Computed values

r2SCAN+rVV10 gives a C atom (in a molecule with no bond to the surface; bonded to N and 2 C) of intact adsorbed aniline on H/Ru(0001) (1 ML, fcc hollow) (coverage 0.99 per nm²) a carbon–nitrogen bond length of 1.37 Å, a C-C bond distance of 1.40 Å and a z coordinate relative to the highest non-hydrogen atom of the slab without adsorbate of 3.5 Å.